crystal & system & theory & remark & stable charge state at the VBM of 4H-SiC [e] & stable charge state at the CBM of 4H-SiC [e] \\
\hline
O on C's site with added H near the SiO2/4H-SiC(11-20) interface & depth 2.5 Å in 4H-SiC, interface 1 & DFT-HSE06 & one site in one model; shallow levels aren't counted & 1 & -1 \\